Computed values

When GaSb/In0.1875Ga0.8125As0.375Sb0.625 on GaSb(001) is calculated with HSE06 + SOC, the conduction band step from GaSb to In0.1875Ga0.8125As0.375Sb0.625 is -0.421 eV, the valence band step from In0.1875Ga0.8125As0.375Sb0.625 to GaSb is 0.105 eV, the calculated band gap Eg of GaSb is 0.589 eV and the calculated band gap Eg of In0.1875Ga0.8125As0.375Sb0.625 is 0.272 eV.
We ran HSE06 + SOC on an InxGa1−xAs (x = 0.3125)/In0.125Ga0.875As0.875Sb0.125 heterostructure, coherently strained to (001)-oriented GaAs and found that its conduction band step from In0.3125Ga0.6875As to In0.125Ga0.875As0.875Sb0.125 is 0.125 eV, its valence band step from In0.125Ga0.875As0.875Sb0.125 to In0.3125Ga0.6875As is -0.127 eV, its calculated band gap Eg of In0.3125Ga0.6875As is 0.878 eV and its calculated band gap Eg of In0.125Ga0.875As0.875Sb0.125 is 0.877 eV.
We ran HSE06 + SOC on In0.1875Al0.8125Sb/AlSb on InAs(110) and found that its conduction band step from In0.1875Al0.8125Sb to AlSb is 0.0925 eV, its valence band step from AlSb to In0.1875Al0.8125Sb is 0.163 eV, its calculated band gap Eg of In0.1875Al0.8125Sb is 1.11 eV and its calculated band gap Eg of AlSb is 1.36 eV.
When a ZnxCd1−xSe (x = 0.125)/Cd0.375Mg0.625S0.125Se0.875 heterostructure, coherently strained to (001)-oriented Zn0.25Cd0.75Se is calculated with HSE06 + SOC, the conduction band step from Zn0.125Cd0.875Se to Cd0.375Mg0.625S0.125Se0.875 is 0.646 eV, the valence band step from Cd0.375Mg0.625S0.125Se0.875 to Zn0.125Cd0.875Se is 0.533 eV, the calculated band gap Eg of Zn0.125Cd0.875Se is 1.44 eV and the calculated band gap Eg of Cd0.375Mg0.625S0.125Se0.875 is 2.62 eV.
When an InxGa1−xAs (x = 0.25)/Al0.375Ga0.625As0.75P0.25 heterostructure, coherently strained to (001)-oriented GaAs is calculated with HSE06 + SOC, the conduction band step from In0.25Ga0.75As to Al0.375Ga0.625As0.75P0.25 is 0.539 eV, the valence band step from Al0.375Ga0.625As0.75P0.25 to In0.25Ga0.75As is 0.390 eV, the calculated band gap Eg of In0.25Ga0.75As is 0.950 eV and the calculated band gap Eg of Al0.375Ga0.625As0.75P0.25 is 1.88 eV.
When β-Al0.5In0.5GaO3/β-AlIn0.5Ga0.5O3 on β-Al0.75In0.5Ga0.75O3(010) is calculated with a dielectric-dependent hybrid + SOC, the conduction band step from β-Al0.5In0.5GaO3 to β-AlIn0.5Ga0.5O3 is 0.160 eV, the calculated band gap Eg of β-Al0.5In0.5GaO3 is 4.69 eV and the calculated band gap Eg of β-AlIn0.5Ga0.5O3 is 5.10 eV.
When an InxGa1−xAs (x = 0.5)/In0.5Al0.4375Ga0.0625As heterostructure, coherently strained to (001)-oriented InP is calculated with HSE06 + SOC, the conduction band step from In0.5Ga0.5As to In0.5Al0.4375Ga0.0625As is 0.409 eV, the valence band step from In0.5Al0.4375Ga0.0625As to In0.5Ga0.5As is 0.242 eV, the calculated band gap Eg of In0.5Ga0.5As is 0.652 eV and the calculated band gap Eg of In0.5Al0.4375Ga0.0625As is 1.30 eV.
When Ba0.5Sr0.5TiO3/YInO3 on YInO3(001) is calculated with a dielectric-dependent hybrid + SOC (remark: this method failed a lab check: barrier for electrons), the conduction band step from Ba0.5Sr0.5TiO3 to YInO3 is 1.29 eV.
We ran HSE06 + SOC on a Si1−xGex (x = 0.96875)/Ge heterostructure, coherently strained to (110)-oriented Si and found that its conduction band step from Si0.03125Ge0.96875 to Ge is 0.00189 eV and its calculated band gap Eg of Ge is 0.173 eV.
When In0.4375Ga0.5625P/GaP on AlP(001) is calculated with HSE06 + SOC, the conduction band step from In0.4375Ga0.5625P to GaP is 0.0358 eV, the valence band step from GaP to In0.4375Ga0.5625P is 0.146 eV, the calculated band gap Eg of In0.4375Ga0.5625P is 1.97 eV and the calculated band gap Eg of GaP is 2.15 eV.
When an InxGa1−xAs (x = 0.5)/GaP1−xSbx (x = 0.9375) heterostructure, coherently strained to (001)-oriented GaP0.0625Sb0.9375 is calculated with HSE06 + SOC, the conduction band step from In0.5Ga0.5As to GaP0.0625Sb0.9375 is 0.733 eV, the valence band step from GaP0.0625Sb0.9375 to In0.5Ga0.5As is -0.384 eV, the calculated band gap Eg of In0.5Ga0.5As is 0.267 eV and the calculated band gap Eg of GaP0.0625Sb0.9375 is 0.616 eV.
We ran HSE06 + SOC on a ZnxCd1−xSe (x = 0.6875)/Zn0.5625Mg0.4375S0.3125Se0.5Te0.1875 heterostructure, coherently strained to (001)-oriented Zn0.875Cd0.125Se and found that its conduction band step from Zn0.6875Cd0.3125Se to Zn0.5625Mg0.4375S0.3125Se0.5Te0.1875 is 0.528 eV, its valence band step from Zn0.5625Mg0.4375S0.3125Se0.5Te0.1875 to Zn0.6875Cd0.3125Se is 0.0944 eV, its calculated band gap Eg of Zn0.6875Cd0.3125Se is 1.90 eV and its calculated band gap Eg of Zn0.5625Mg0.4375S0.3125Se0.5Te0.1875 is 2.52 eV.